r2SCAN+rVV10 predicts that In3P2 [P-4m2] has an average volume per atom of 25.8 Å³/atom.
r2SCAN+rVV10 gives TiAlAs$_2$ [Pmn2$_1$, no. 31] an E$_{form}$ of -0.80 eV per atom.
r²SCAN gives Mg5B2 [C2/c] an E$_{form}$ of 0.23 eV per atom.
r2SCAN+rVV10 gives Sc$_2$SnS$_4$ [Cmc2$_1$, no. 36] an E$_{form}$ of -1.71 eV per atom.
HSE predicts that CsRbKAuPb$_3$Sn [Pc, no. 7] (temperature: 300) has a κ$_{ph}$ at 300 K along the most thermally conductive direction, from the BTE at the HSE06 level of 0.47 W m⁻¹ K⁻¹, a mean lattice contribution to the thermal conductivity at 300 K with all elements monoisotopic (Boltzmann equation, HSE06) of 0.28 W m⁻¹ K⁻¹, a HSE06-BTE ratio of four-phonon to total scattering for heat-conducting modes at T = 300 K of 25.0 %, a phonon mean free path at which the normalized cumulative κ$_L$ reaches 0.5 (BTE with HSE06, T = 300 K) of 11.3 nm, a lattice thermal conductivity along the a axis at 300 K from the Boltzmann transport equation with HSE06 of 0.18 W m⁻¹ K⁻¹ and a κ$_{lat}$ along the b axis at 300 K from the phonon Boltzmann equation in HSE06 of 0.47 W m⁻¹ K⁻¹.
r2SCAN+rVV10 gives the (221) surface of Mo2MnB2 [P4/mbm] an E$_{surf}$ of 3.63 J/m².
r²SCAN gives Zr$_7$CN$_8$ [C2/m, no. 12] a ρ of 5.83 g/cm^3, an E$_{compound}$ − E$_{competing}$ phases of 83 meV/atom and an atomization energy per atom of 7.05 eV per atom.
r2SCAN+U gives Ni$_2$IrO$_4$ [Immm, no. 71] a shear modulus G of 70 GPa and an E of 182 GPa.
r2SCAN+rVV10 gives Hf2SnO6 [P-3m1] a ρ of 8.65 g/cm^3, an E$_{compound}$ − E$_{competing}$ phases of 263 meV/atom and an atomization energy per atom of 6.73 eV per atom.
r2SCAN+rVV10 gives RhVS$_3$ [P2$_1$/m, no. 11] a computed electronic band gap of 0.30 eV.
r2SCAN+U predicts that TiNb2O5 [R-3] has an average volume per atom of 12.5 Å³/atom.
r2SCAN+rVV10 predicts that the (10-14) surface of TlAg2IO6 [R-3] has a work function Φ of 6.43 eV.
r²SCAN gives ordered In$_{0.5}$Al$_{0.5}$BO$_3$ [C2, no. 5] a ρ of 4.52 g/cm^3, an E$_{compound}$ − E$_{competing}$ phases of 66 meV/atom and an atomization energy per atom of 6.11 eV per atom.
r2SCAN+rVV10 gives Y$_2$NbS$_5$ [P$\bar{3}$, no. 147] a computed electronic band gap of 0.00 eV.
r²SCAN predicts that Ti2Co3RhIn2 [P42/mcm] has a largest atomic magnetic moment of 1.51 Bohr magnetons, a magnetization of 0.08 T, an unsigned degree of spin polarisation at E$_F$ of 21 % and an energy change from FM to the most stable non-FM ordering of -45 meV per magnetic atom.
revTPSS predicts that cubic CoSe$_2$ has a largest atomic magnetic moment of 0.87 Bohr magnetons, a magnetization of 0.22 T, an unsigned degree of spin polarisation at E$_F$ of 62 % and an energy change from FM to the most stable non-FM ordering of 48 meV per magnetic atom.